Calculated properties

When atomic H adsorbed on bare Cu(111) (coverage 1.14 per nm²) is calculated with RPBE, the shortest adsorbate–surface H–Cu distance is 1.75 Å.